Simulation summary

We ran HSE06+D3(BJ) on PtTeSe (P-3m1) and found that its calculated band gap is 0.0 eV.